r2SCAN+rVV10 predicts that monoclinic CoFCl (No. 11) (remark: doubtful) has a cell length c of 5.795 Å.
vdW-DF3-opt1 gives tetragonal CdHg₄S₂Se₃(100) surface (No. 119) (8.5 Å film) (remark: doubtful: it includes the strain energy of another functional's geometry) a specific surface energy of 0.32 J/m².